Simulation summary

- a-InGaO (In:Ga = 3:1), O atom (bonded to 4 In at 2.15 to 2.19 Å), defect-free, quenched sample 6: r2SCAN with semicore states (remark: such values missed their lab check; a learned potential made the glass) quadrupole coupling C_Q of ¹⁷O -2.19 MHz